| Formula | Space group | Theory | Result |
|---|---|---|---|
| Ti2CuGe2 | C2/m | DFT (r2SCAN) | R(450 nm) 46 %; R(550 nm) 48 %; R(633 nm) 49 %; R(650 nm) 50 % |
| RbAsF4 | P21 | DFT (r2SCAN) | enthalpy of formation -2.57 eV per atom |